Computed values

1. cubic BN (F-43m) with Sn on 6.25% of the B sites (5.3×10²¹ cm⁻³), periodic array of neutral dopants, at the undoped r2SCAN lattice, no spin-orbit coupling: r2SCAN (remark: the same calculation in HSE06 missed its lab check) computed electron-induced band gap change in the pristine host (jellium model, equal carrier density) -0.047 eV, Drude effective mass of the pure host with as many conduction electrons on a homogeneous positive background 0.478 mₑ, intraband plasma frequency of the pure host at equal electron doping with a homogeneous neutralizing background 3.91 eV
2. Ge-doped ZnO (P63mc, 2.08% of Zn sites substituted, 8.8×10²⁰ cm⁻³), periodically repeated neutral impurity with 3m point symmetry, at the pure host's r2SCAN lattice constants, SOC not included: TASK on r2SCAN geometries (remark: the same calculation in HSE06 missed its lab check) computed electron-induced band gap change in the pristine host (jellium model, equal carrier density) -0.093 eV, increase in the absorption threshold energy on adding the same number of electrons to the undoped host in jellium 1.509 eV, Drude effective mass of the pure host with as many conduction electrons on a homogeneous positive background 0.503 mₑ, intraband plasma frequency of the pure host at equal electron doping with a homogeneous neutralizing background 2.20 eV